Calculated properties

Zn11Cr4TiN16 [P-4] / DFT-PBEsol / maximum atomic magnetic moment μ$_{max}$: 0.37 Bohr magnetons / μ_0M_s: 0.06 T / Fermi-level spin polarization magnitude: 74 % / magnetic energy difference ΔE = E$_{other}$ − E$_{FM}$ (lowest-energy other order): 10 meV per magnetic atom